Calculated properties

Ca3Mg4 (P63/m), (0001) surface, 13.6 Å film / LDA / density of electronic states g(E) within roughly 0.2 eV on either side of the Fermi level: 0.886 states/eV per atom
TaSnSe4 (C2/m) / LDA / density of electronic states g(E) within roughly 0.2 eV on either side of the Fermi level: 0.398 states/eV per atom
Al$_{3}$GaTeSeS$_{2}$ (Cm) / r²SCAN+D3(BJ) / formation energy: -0.78 eV per atom
TiTa2NbCo8 (Pmm2), neutral Co vacancy (site 1 of 4), 24-atom cell, from the pure elements / PBEsol / formation energy: 2.20 eV
cubic Laves phase TaCo$_{2}$, molybdenum-on-cobalt substitution, site fraction 1/16 / PBEsol / density of electronic states g(E) within roughly 0.4 eV on either side of the Fermi level: 1.357 states/eV per atom / spin polarisation near the Fermi level: -0.68 % / highest spin moment of any atom: 0.037 μ_B
Y$_{3}$RhNi (P2$_{1}$/m) / PET-OMat-S (machine-learned potential) / bulk modulus: 69 GPa
In$_{2}$Ga$_{4}$P$_{5}$As (R3), germanium-on-phosphorus substitution (next to 4 Ga), site fraction 1/10 / MACE-MPA-0 (machine-learned potential) / energy of substitution: 0.72 eV
FeCuSb$_{2}$Te$_{2}$ (Pmc2$_{1}$) / SOGGA (remark: not the ground state) / cell volume per atom: 27.2 A^3/atom
Cd$_{7}$Se$_{6}$Te (R3m) / HSE06 / computed largest spacing between adjacent energy levels near the Fermi level: 0.823 eV / computed energy of the lowest unoccupied state relative to the highest occupied state: 0.823 eV
BeZnGe$_{2}$As$_{4}$ (I$\bar{4}$), (100) face, slab thickness = 13.8 Å / HSE06 / ionization potential: 5.46 eV
SrNi$_{2}$Si$_{2}$N (I4/mmm), (100) face, slab thickness = 7.6 Å / HSE06 / computed VBM–CBM gap: 0.00 eV
MoMnGaC (P$\bar{3}$m1), (11$\bar{2}$0) face, slab thickness = 4.4 Å / PBEsol / specific surface energy: 2.45 J/m2
Ti3Ir2CuGaAl2 (Amm2) / LDA / density of electronic states g(E) within roughly 0.4 eV on either side of the Fermi level: 0.521 states/eV per atom
TlSe-type InGaTe2 (I4/mcm), Ta substituting for In, 1 in 8 / vdW-DF2 (remark: doubtful: the moment doesn't fit the electron count, so bands are partly filled on this k-mesh) / total magnetic moment per cell: 0.509 μ_B / highest spin moment of any atom: 0.450 μ_B
CuCoNiS₄ (No. 74), neutral Co_Ni center, 28 atoms per supercell, pure elements as reference / MACE-MPA-0 (machine-learned potential) / formation energy: -0.31 eV
Co4Pt5Zn (P4/mmm), Fe substituting for Pt (site 1 of 3), 20% Fe / r2SCAN / density of electronic states g(E) within roughly 0.4 eV on either side of the Fermi level: 0.596 states/eV per atom / spin polarisation near the Fermi level: -55.64 % / total magnetic moment per cell: 11.84 μ_B / highest spin moment of any atom: 2.862 μ_B